## layered hexagonal phase of Al0.75Sc0.25N with an yttrium cation fraction of 8.33%, constrained to stay flat, epitaxially strained to the (0001) plane of the wurtzite phase at -2% biaxial strain, single Al32Sc12Y4N48 SQS
r²SCAN+rVV10 results
effective coordination number around N: 3.1
mean bond distance of N to its bonded neighbours: 1.854 Å